Computed values

Crystal	Case	Functional	Interatomic distance between bonded Ti and Br atoms [Å]	d(Ti–N_surf) [Å]	Height along the surface normal, measured from the adsorbate-free slab's topmost heavy atom [Å]
bare TiN(100)	Ti atom (bonded to 4 Br, and to N of the surface) of intact adsorbed TiBr4, coverage 0.86 per nm²	r2SCAN+rVV10	2.54	1.97	2.1